Computed values

formula  space group  case  theory  remark  result
polar orthorhombic (Pca21) HfO2  -  (101) film at +3% biaxial strain  r2SCAN+rVV10  not checked against measurements  average clamped static dielectric constant 25.3; clamped out-of-plane dielectric constant of the film (static) 21.9; mean high-frequency relative permittivity 4.72; static k value along the long a-axis at fixed strain 19.9; static dielectric constant along b at fixed strain 28.9; static dielectric constant parallel to the polarization axis c at constant strain 27.2
InGaZnO4  P2/m, No. 10  Sn incorporated on the In sublattice complexed with a missing Zn atom, Ga and Zn ordered in rows, charge 0, spin 1/2, on the In site with 6 O at a mean 2.19 Å, about C1 symmetry, nucleus: O with 1 Ga at 1.89 Å and 1 Zn at 1.99 Å, with the most spin  r2SCAN on HSE06 geometries  this charge is never the stable one; in a test radical the isotropic part was over 25% off the all-electron value  isotropic ¹⁷O hyperfine constant A_iso -93.7 MHz; axial component of the ¹⁷O hyperfine tensor, (A∥ − A_iso)/2 -117 MHz
the gas-phase dissociative electron attachment e⁻ + GeCl3(NC4H8) → GeCl3 + NC4H8⁻  -  ligand: pyrrolidino  r2SCAN-D4//ωB97X-D3(BJ)  not checked against measurements  thermochemical threshold at 0 K 2.27 eV
wurtzite AlN with Zn on 16.7% of the cation sites and Zr on 16.7% of the cation sites  -  (0001) film at +1% biaxial strain, one quasi-random Al32Zn8Zr8N48 cell  r²SCAN  not checked against measurements  a 3.257 angstrom; lattice constant c 5.025 angstrom
the reaction RuOF* → RuO* + F* on Ru(0001) precovered with 5.9 I per nm²  -  1.02 nm² cell  RPBE//rev-vdW-DF2  the barrier may be too low, as DFT didn't follow the whole path  Ea from the adsorbed reactant 0.94 eV; reverse activation barrier from the separately adsorbed products 1.19 eV; difference in gas-referenced transition-state energy between the covered and clean surfaces (covered − clean) 1.20 eV
SiC  F-43m, No. 216  1/2[1-10](111) slip, shuffle set, p = 10×10²⁰ cm⁻³  LDA on r2SCAN geometries  not checked against measurements  unstable stacking fault energy γ_usf with relaxation only normal to the slip plane 3755 mJ/m²
amorphous multicomponent oxide with In, Ga and Zn cations in a mole ratio of 3:1:1  -  O atom (bonded to 1 In and 3 Zn; 3.70 Å from the defect) at an O vacancy holding two H (charge 0; as two H on metals; the missing O was bonded to 2 In and 2 Zn; nearest metals Zn at 1.9 Å, In at 2.2 Å, Zn at 2.5 Å, In at 2.5 Å and Zn at 3.0 Å)  LAK on r2SCAN geometries  such values missed their lab check; a learned potential made the glass  oxygen-17 quadrupolar coupling C_Q 1.14 MHz
O vacancy filled by one H in amorphous In-Ga-Zn oxide, In:Ga:Zn atomic ratio 3:1:2  -  averaged over sites  HISS + transition-state theory with r2SCAN prefactors  a learned potential made the glass; not checked against measurements; in r2SCAN it would probably ionise first at some sites  log10(k/s⁻¹) for the lowest-barrier M–H → hydroxyl conversion at 100 °C, q = +1 -5.1; log10(k/s⁻¹) for the lowest-barrier M–H → hydroxyl conversion at 250 °C, q = +1 0.1; log10(k/s⁻¹) for the lowest-barrier M–H → hydroxyl conversion at 400 °C, q = +1 3.1
CoN  F-43m, No. 216  -  optB88-vdW//rev-vdW-DF2  not checked against measurements; has imaginary modes  free energy of formation at 200 °C from solid cobalt and N2 gas at 1 bar, with harmonic phonons 0.160 eV atom⁻¹; free energy of formation at 300 °C from solid cobalt and N2 gas at 1 bar, with harmonic phonons 0.200 eV atom⁻¹; free energy of formation at 400 °C from solid cobalt and N2 gas at 1 bar, with harmonic phonons 0.240 eV atom⁻¹
β-Si3N4  P63/m, No. 176  missing N atom, 3-fold Si-coordinated N site, mean distance 1.74 Å, total magnetic moment 1 μB for q = 0 and 0 μB for q = -1, metastable configuration for q = 0  HSE  such barriers missed their lab check, and real ones can be far lower  Marcus electron-capture barrier, q = 0 0.82 eV; classical hole capture barrier at charge -1 from the configuration coordinate diagram 1.28 eV; Marcus barrier for hole capture in charge state -1 0.96 eV
gas-phase reaction PF4 → PF3 + F  -  -  CCSD(T)//PBE0-D3(BJ)  -  bond-breaking enthalpy at 298 K 225.8 kJ/mol
elementary step Rh(C2H4)* + * → Rh* + C2H4* on Rh(211)  -  -  RPBE//rev-vdW-DF2  this method puts whole depositions too far uphill  ΔE_rxn (species adsorbed separately) 0.11 eV
LuAg2  I4/mmm, No. 139  r2SCAN-optimized geometry  r2SCAN + Boltzmann transport with a constant mean free path  this method missed its lab check  1/(e·abs(mean RH)) at 295 K 6.27 ×10²² cm⁻³; Hall mobility at 295 K divided by the mean free path in nm 0.619 cm2/V·s
initially clean Al(111) after adsorption of 1.2 Br atoms per nm²  -  0.83 nm² surface cell  r2SCAN+rVV10  from a provisional projection  initial-state average ICOHP of the back bonds to Al left unbroken, for surface Al that gains 1 added Br neighbours -1.97 eV; average back-bond ICOHP to Al after surface modification (unbroken bonds, surface Al with 1 added Br) -1.67 eV
porous organosilicate glass (SiCOH) with a CH3:Si ratio of 2:3 (Si27C18O45H54 model)  -  reaction Si-O + NH3 → Si-NH2 + H-O of one molecule with one Si-O bond, one 1.64 Å bond in a 128° Si–O–Si bridge, selected for low TS energy, attack at the Si center bearing 3 O and 1 C, leaving O shared by 2 Si, evaluated with the still intact molecule next to the bond  r2SCAN+rVV10  the glass is a bond-switching model  partial charge of the attacked silicon from Bader analysis 3.14 e; Bader charge q(O) of the leaving atom -1.64 e; AIM charge on the nitrogen atom from the reactant molecule -1.20 e; Bader charge on the transferred H atom 0.40 e
the transition state of the gas-phase ligand exchange Pt(CH2CHCH2)2 + AlCl3 → Pt(CH2CHCH2)Cl + Al(CH2CHCH2)Cl2  -  singlet path, step 1 of 2  ωB97X-D3(BJ)  -  distance between the Pt and C atoms whose bond is broken in the reaction 2.15 angstrom; Mayer bond index of the Pt-C bond that the reaction cleaves 1.17; distance between the Al and Cl atoms whose bond is broken in the reaction 2.18 angstrom; Mayer bond index of the Al-Cl bond that the reaction cleaves 0.92; Pt–Cl distance (bond formed in the reaction) 2.83 angstrom; Mayer bond order for the platinum–chlorine bond established in the course of the reaction 0.20